Calculated properties

ωB97M-V//ωB97X-D3(BJ) run on gaseous MoCl(CO)⁻, anion of: carbonylchloromolybdenum finished: ground-state spin multiplicity = 5
HSE06 ΔSCF on r²SCAN+rVV10 geometries run on non-crystalline SiO₂ carrying 4.1 OH per nm² of surface, surface O atom (bonded to Si, and to Si of the adsorbate; 0.5 Å below the adsorbate-free surface's top heavy atom) beside the adsorbed product of the step O-H* + Si(nPr)(OMe)3 → O-Si(nPr)(OMe)2* + MeOH, adsorbate coverage of 0.69 per nm² (remark: its lab check passed, but had no case like this; one small patch, and a learned potential made the glass; the surface is metastable, as it has a lower form; the product may have lower forms) finished: core-level O 1s binding energy (from the vacuum level of the adsorbate-free surface, calibrated to one measured line) = 538.24 eV, core-level O 1s binding-energy shift (relative to the substrate's own line) = 0.07 eV
rev-vdW-DF2 run on bare Mo(110) substrate, ordered monolayer of the amine C12H27N (R-NH2 → RNH2*, R = dodecyl), 4.09 × 10¹⁴ molecules/cm², 2 per cell finished: number of gauche bonds in the tails = 0 per cell, mean number of bonds to the surface = 1 per molecule, mean bond length from the molecule's N to the surface's Mo = 2.33 Å
rev-vdW-DF2 run on cyclo[CH(Si)CHCHCHCH] adsorbed on Sc/Si-terminated ScSi(010) (axes c < a < b) (remark: some starts fell apart, so it may be short-lived) finished: shortest bond from adsorbate Si to surface Si = 2.33 Å, shortest bond from adsorbate Si to surface Sc = 2.72 Å, shortest bond from adsorbate C to surface Sc = 2.80 Å, Si-C bond length within the adsorbate = 2.01 Å, longest C-C bond length within the adsorbate = 1.48 Å
B2GP-PLYP-D3(BJ)//ωB97X-D3(BJ) run on gaseous SiFClI, name: chlorofluoroiodosilyl radical (remark: not checked against measurements) finished: vertical ionization energy = 8.89 eV, vertical electron affinity = 1.92 eV, adiabatic electron affinity = 2.90 eV, anion vertical detachment energy = 3.56 eV
r²SCAN+rVV10 run on freestanding ZrO₂ membrane with (100) faces and 6 cation layers, derived from the centrosymmetric Pbcn polymorph, orientation given for a 5.0 × 5.6 × 5.2 Å bulk cell, uncapped film at its equilibrium in-plane lattice constants, areas referred to the as-cut film (remark: not checked against measurements; the Pbcn crystal isn't quite a minimum; the film left that phase as it relaxed, and what it became depends on the search) finished: mean bond length in cation layer 1 (counted from the face with the higher vacuum level) = 2.088 Å, mean bond length in cation layer 2 (counted from the face with the higher vacuum level) = 2.121 Å, mean bond length in cation layer 3 (counted from the face with the higher vacuum level) = 2.142 Å, mean bond length in cation layer 4 (counted from the face with the higher vacuum level) = 2.148 Å, mean bond length in cation layer 5 (counted from the face with the higher vacuum level) = 2.142 Å, mean bond length in cation layer 6 (counted from the face with the higher vacuum level) = 2.085 Å
RPBE on r²SCAN+rVV10 geometries run on lone antimony atom on a free-standing one-layer 1T-PtS₂ membrane with two S vacancies, one in each face and as near each other as possible (remark: the same calculation in r2SCAN+rVV10 missed its lab check; may not be converged; the empty opening is metastable) finished: binding energy (at its deepest site, against the free atom, positive if bound) = 2.80 eV, energy relative to the free atom (at the transition state for passing through) = -1.15 eV, energy relative to an adatom on the pristine sheet (at its deepest site) = -2.53 eV, energy relative to an adatom on the pristine sheet (at the transition state for passing through) = -0.87 eV
r2SCAN run on 2H-AlN, arsenic-for-aluminum substitution, charge-state-specific ground-state geometry (remark: not checked against measurements) finished: relaxation volume (charge +2, Fermi level at the valence band top) = 1.3 Å³, relaxation volume (charge +2, Fermi level at the conduction band bottom) = 14.8 Å³, slope of the formation energy with tensile biaxial strain in the (001) plane (charge +2, Fermi level at the valence band top) = 186 meV/%, slope of the formation energy with tensile strain under uniaxial stress along [100] (charge +2, Fermi level at the valence band top) = 66 meV/%
r²SCAN-D4//ωB97X-D3(BJ) run on gaseous TeH(NHMe), name: hydrido(methylamido)tellurium (remark: not checked against measurements) finished: vertical ionization energy = 8.38 eV, adiabatic ionization energy = 7.59 eV, adiabatic electron affinity (the anion is in loosely held pieces) = 0.69 eV, anion vertical detachment energy (the anion is in loosely held pieces) = 2.36 eV
rev-vdW-DF2 run on adsorbed RhCl(CO)₂ on Rh(111) with preadsorbed B at 23.8 atoms/nm², slab cell with a surface area of 1.01 nm² (remark: the surface itself rearranges; an adsorbed state may be short-lived; it may split as it lands; the layer has a lower arrangement that the search missed) finished: Rh-Cl bond length within the adsorbate = 2.78 Å
harmonic transition-state theory on r²SCAN+rVV10//rev-vdW-DF2 run on SiF₂I₂* -> SiF₂I* + I* on δ-Ni₂Si(100) with Ni termination, in the b < a < c setting (remark: the same calculation in rev-vdW-DF2 missed its lab check on barriers) finished: log10 of the forward rate constant in s⁻¹ (200 °C) = 9.8, log10 of the forward rate constant in s⁻¹ (300 °C) = 10.3, log10 of the forward rate constant in s⁻¹ (400 °C) = 10.6, log10 of the reaction probability per collision from the gas (300 °C) = 0.0
BEEF-vdW on rev-vdW-DF2 geometries run on bare (001)-oriented monoclinic HfO₂ surface, ordered monolayer of the carboxylic acid C9H18O2 (R-COOH → RCOO* + H*, R = octyl, H* on a surface anion) (remark: not checked against measurements; a small difference, which magnifies errors; at one density or more, includes a rearrangement of the surface) finished: reaction energy per added molecule (on going from 2.53 to 3.79 per nm², negative if favourable) = -1.6 eV